When TaV3Ir2Co4 (Pmc21) is calculated with DFT (r2SCAN), the N(E) within ~0.4 eV of E_F is 0.874 states/eV per atom. When In3AsSb2 (P-3m1) (33% unlike-species pairs, P-3m1 ordering) is calculated with PBEsol+D3(BJ), the N(E) within ~0.4 eV of E_F is 0.543 states/eV per atom. When rocksalt nickel oxide (non-spin-polarized) is calculated with DFT (PBEsol), the N(E) within ~0.4 eV of E_F is 0.956 states/eV per atom and the total energy minus that of the run with ferromagnetic starting moments is 14.17 meV per Ni atom. When RuCoNi2Si8 (R-3m) (-3% [1-100] uniaxial strain, lateral dimensions fixed) is calculated with hybrid DFT (HSE06), the N(E) within ~0.4 eV of E_F is 0.201 states/eV per atom. We ran DFT (r2SCAN) on ScWO4 (I41/a) (remark: doubtful: the average over energy may be far from the value at the Fermi level itself, and can even change the other way) and found that its N(E) within ~0.4 eV of E_F is 0.487 states/eV per atom. When Hf2Zr2Se7Te (Cm) is calculated with TM, the N(E) within ~0.4 eV of E_F is 0.154 states/eV per atom. When Mg2Ni10As3P (C2) (-1.5% biaxial strain in the (010) plane) is calculated with DFT (PBEsol), the N(E) within ~0.4 eV of E_F is 0.608 states/eV per atom, the E_strain is 3.421 meV atom⁻¹ and the average in-plane normal stress (+ tensile, − compressive) is -2.838 GPa. When Sn6S5 (C2/m) (-1.6% uniaxial strain along [001]) is calculated with MVS, the N(E) within ~0.4 eV of E_F is 0.249 states/eV per atom. When Cd4N2Se (Cmcm) (fixed Ca4N2Se cell) is calculated with DFT (r2SCAN), the N(E) within ~0.4 eV of E_F is 0.137 states/eV per atom. We ran HSE06+D3(BJ) on SnPt3Se8 (P-3m1) and found that its N(E) within ~0.4 eV of E_F is 0.072 states/eV per atom. When Cu4As6N12O (I-43m) is calculated with MS1 (remark: doubtful: the average over energy may be far from the value at the Fermi level itself, and can even change the other way), the N(E) within ~0.4 eV of E_F is 0.404 states/eV per atom and the spin polarization ratio near the Fermi energy is -80.27 %. When In3TiCu2O6 (C2/m) is calculated with hybrid DFT (HSE06), the N(E) within ~0.4 eV of E_F is 0.095 states/eV per atom. When CrAl4 (I4/m) (spins alternating (110) planes) is calculated with DFT (PBEsol) (remark: doubtful: differences from other cells or methods may come from unequal k-meshes, smearings or other settings), the N(E) within ~0.4 eV of E_F is 0.519 states/eV per atom, the spin polarization ratio near the Fermi energy is -8.95 %, the maximum site-projected spin moment is 0.434 Bohr magnetons and the ΔE vs. ferromagnetic start is -0.03 meV per Cr atom. We ran HSEsol on Ta2SnSi3C6 (P1) (fixed Ge2SnSi3C6 cell) and found that its N(E) within ~0.4 eV of E_F is 0.172 states/eV per atom. We ran DFT (PBEsol) on Zr4NiPt3Ge4 (Pm) (+3% [010] uniaxial strain, lateral dimensions fixed) and found that its N(E) within ~0.4 eV of E_F is 0.373 states/eV per atom, its E_strain is 11.73 meV atom⁻¹ and its uniaxial stress (tension positive) is 7.590 GPa. When MnGaSn (I4/mmm) (spins ferromagnetic) is calculated with DFT (r2SCAN), the N(E) within ~0.4 eV of E_F is 0.438 states/eV per atom, the spin polarization ratio near the Fermi energy is -30.07 % and the maximum site-projected spin moment is 3.626 Bohr magnetons.